Calculated properties

tetragonal MnF2(101) on a rhombohedral CuInO2(01-12) substrate; r²SCAN+rVV10; work of separation 0.84 J/m²; shortest distance across 2.12 Å; interface dipole 0.13 eV
tetragonal TiAl3(001) on a tetragonal SrGa4(112) substrate; r²SCAN+rVV10; work of separation 2.33 J/m²; shortest distance across 2.65 Å; contact potential 0.46 eV